First-principles data

- near-interface oxygen vacancy in a-SiO2/a-InGaZnO4, interface 1, depth 2.2 Å into a-InGaZnO4, CN(Ga) = 1, CN(In) = 1, CN(Zn) = 1: TASK (remark: one site in one model; the glass itself may hold the carrier; a lower structure may be missing; the same calculation in HSE06 missed its lab check) thermodynamic charge-state transition energy (+2/0) measured from the valence band top of amorphous InGaZnO4 1.69 eV
- oxygen vacancy with incorporated sulfur near the interface between amorphous Al2O3 and the amorphous InGaZnO4 beneath it, 2.4 Å from interface 1 on the amorphous InGaZnO4 side: HISS (remark: one site in one model; includes a wider rearrangement of the stack; the same calculation in HSE06 missed its lab check) thermodynamic charge-state transition energy (+4/0) measured from the valence band top of amorphous InGaZnO4 2.28 eV, thermodynamic charge-state transition energy (+2/0) measured from the valence band top of amorphous InGaZnO4 2.26 eV